Simulation summary

Calculations on substitutional Cl on the Al sublattice at the Al3Sc(111)/N-terminated wurtzite AlN(000-1) coincidence interface (A = 1.16 nm² per solute, coincidence lattice of 4:13 surface meshes, azimuthal rotation 13.9°, AlN strained by 3.2% and 3.2%) with r²SCAN (remark: not checked against measurements; an idealized interface, with no sites tried inside the AlN; the conductor would break within itself first; the fracture surfaces are metastable; includes a transfer of charge that parted faces wouldn't have) yield a solute energy on the AlN fracture surface minus that on a substitutional site in bulk Al3Sc of -2.58 eV.